* KBiS₂ (P3̄m1), neutral Bi vacancy (VBi), 36-atom cell, chemical potentials of the pure elements: DFT-HSE06 (remark: doubtful: it includes the strain energy of another functional's geometry) formation enthalpy 5.10 eV
* TiMo₃Se₈ (P6̄m2), neutral Ti self-interstitial (Tiᵢ), supercell size: 36 atoms: rVV10 (remark: doubtful: the cells may differ in a second way, such as a distortion that only some of them made, so their differences needn't come from the stated change) near-Fermi-level density of states (DOS, window half-width ≈ 0.4 eV) 0.414 states/eV per atom
* TiSnTaSe6 (P3m1), Al substituting for Sn, 1 in 4: optB88-vdW near-Fermi-level density of states (DOS, window half-width ≈ 0.4 eV) 0.411 states/eV per atom
* Ti₂Ag (I4/mmm), (101) facet, slab thickness = 5.6 Å: DFT (LDA) (remark: doubtful: it includes the strain energy of another functional's geometry) surface energy σ 2.29 J m-2
* NiNbO₄ (I4₁md), (110) facet, slab thickness = 9.3 Å: DFT-r2SCAN largest local spin magnetic moment μ_spin 0.960 μB
* La₂Pd₄Zn₃In (P4̄m2), neutral La vacancy (VLa), 30-atom cell, chemical potentials of the pure elements: TM (remark: doubtful: it includes the strain energy of another functional's geometry) formation enthalpy 4.28 eV
* AgIn₃ (P6̄m2), (112̄0) facet, slab thickness = 6.5 Å: PET-MAD-S 1.6 (machine-learned potential) (remark: doubtful: the cells may differ in a second way, such as a distortion that only some of them made, so their differences needn't come from the stated change) surface energy σ 0.40 J m-2
* BeB₂C₂ (Pmmn), neutral B-on-C antisite defect (BC) (site 1 of 3), supercell size: 40 atoms: DFT-PBEsol calculated HOMO-LUMO gap 0.000 eV
* SnGe₄S₂Te₃ (Cm), neutral Ge vacancy (VGe) (site 1 of 4), 30-atom cell, chemical potentials of the pure elements: DFT-r2SCAN formation enthalpy -0.16 eV
* Ti5WRu6, (001) film, about 13 Å thick ({110} on the underlying cubic axes), with Rh for the outermost Ru: DFT-PBEsol WF 4.46 eV
* Y₂PtSi (P2₁/m), (001) facet, slab thickness = 21.9 Å: DFT-PBEsol surface energy σ 1.34 J m-2
* CaYTeSe (R3m), (11-20) surface, 4.2 Å film: DFT-r2SCAN WF 2.66 eV
* KRhSe₂ (R3m), (112̄0) facet, slab thickness = 5.7 Å: DFT-r2SCAN surface energy σ 0.71 J m-2
* NbTa₈ (I4/mmm): DFT-HSE06 calculated electronic band gap 0.00 eV
* Mo₃Co (Pm3̄n): SevenNet-0 (machine-learned potential) volume 14.8 Å³/atom
* Ag₅In₂Sn (Pmmm), neutral Ag-on-Sn antisite defect (AgSn), supercell size: 32 atoms: DFT-HSE06 (remark: doubtful: the k-mesh, or the interpolation on it, may be too coarse) near-Fermi-level density of states (DOS, window half-width ≈ 0.4 eV) 0.269 states/eV per atom
* Ta₂WVS₈ (P6̄m2): r2SCAN+D3(BJ) spin polarization near the Fermi level -15.59 %, largest local spin magnetic moment μ_spin 1.004 μB
* Cd₅ZnSe₅Te (Pmm2): DFT-r2SCAN unit-cell edge length a 4.320 Å, unit-cell parameter b 4.340 Å, cell parameter along the c axis 18.42 Å
* Ba₅AuAg₄ (P4/mmm), (110) facet, slab thickness = 11.3 Å: DFT-HSE06 WF 2.29 eV
* CaZnIn (P31m), neutral In vacancy (VIn) (next to 6 Ca and 3 Zn), 27-atom cell, chemical potentials of the pure elements: r2SCAN+rVV10 formation enthalpy 0.84 eV
* V₂MnPd₈, slab cut parallel to the (100) plane, approximately 13 Å thick, indexed in the ordered unit cell, with Ni on the outermost Pd sites: DFT-PBEsol (remark: doubtful: the cells may be in different spin or electronic states, so their differences needn't come from the stated change) magnetization M 0.16 μB/atom
* Cu4As (I4/m): PBEsol+D3(BJ) near-Fermi-level density of states (DOS, window half-width ≈ 0.2 eV) 0.284 states/eV per atom
* D022 NbAl3 (I4/mmm), In substituting for Al (site 2 of 2), 2.08% In: DFT-r2SCAN unit-cell edge length a 3.841 Å, cell parameter along the c axis 8.603 Å, mean dopant–neighbour distance over the 12 closest atoms 2.877 Å, relative change in mean atomic volume 0.635 %
* Y₃LuS₃O₄ (Amm2): MACE-MPA-0 (machine-learned potential) volume 17.1 Å³/atom
* Sn₃Ge₂Si₇ (P3m1), neutral Sn vacancy (VSn) (site 3 of 3), supercell size: 48 atoms: DFT-HSE06 calculated HOMO-LUMO gap 0.000 eV
* In₅AlP₃As₃ (P1), neutral P self-interstitial (Pᵢ), 24-atom cell, chemical potentials of the pure elements: TM (remark: doubtful: it includes the strain energy of another functional's geometry) formation enthalpy 1.93 eV
* Y₅NiSe₄ (I4/m): MACE-MPA-0 (machine-learned potential) compression modulus 64 GPa
* La₂Y₃GaSe₄ (Cm): PET-OMAD-S (machine-learned potential) volume 25.4 Å³/atom
* In2GaPSb2 (P3m1), (11-20) surface, 6.5 Å film: HSEsol ionization energy 5.18 eV
* LaYBC2 (I4mm): PET-OMat-S (machine-learned potential) (remark: without LO-TO splitting) highest optical phonon frequency at Γ 1267 cm-1
* AuCuIn₂Sn₄ (P3m1), neutral Cu-on-Sn antisite defect (CuSn) (next to 3 Au and 3 In), 32-atom cell, chemical potentials of the pure elements: DFT-HSE06 (remark: doubtful: it includes the strain energy of another functional's geometry) formation enthalpy 0.20 eV
* Pd₂AuSn (P4/mmm): DFT-r2SCAN near-Fermi-level density of states (DOS, window half-width ≈ 0.4 eV) 0.477 states/eV per atom